First-principles data

Within HSE12, NbInO₃ in R3m is found to have a theoretical direct gap Eg,dir of 1.975 eV.
BeRbCl₃ in Cmc2₁ (uniaxial strain ε = +1.6% along [001]) was studied in hybrid DFT (HSE06), where its theoretical direct gap Eg,dir equals 6.790 eV.